Simulation summary

tetragonal CaRhSi (No. 129) by r2SCAN → energy of formation -0.9 eV/atom
rhombohedral LiLa2TaO6 (No. 148) by G0W0 with the Bethe-Salpeter equation (from r2SCAN) → calculated optical gap by G0W0 and the Bethe-Salpeter equation 6.11 eV, energy of the lowest direct exciton by G0W0 and the Bethe-Salpeter equation 6.11 eV, calculated binding energy of the exciton that the optical gap counts 0.68 eV